Simulation summary

unimolecular decomposition of GeClBr(g) to GeBr(g) and Cl(g) / B2GP-PLYP-D3(BJ)//ωB97X-D3(BJ) (remark: not checked against measurements) / bond dissociation energy at 0 K 3.99 eV
reaction RhCl(CO)2(g) → RhCl(CO)(g) + CO(g) / ωB97M-V//ωB97X-D3(BJ) (remark: not checked against measurements; a ground state's spin is unsure) / bond dissociation energy at 0 K 1.63 eV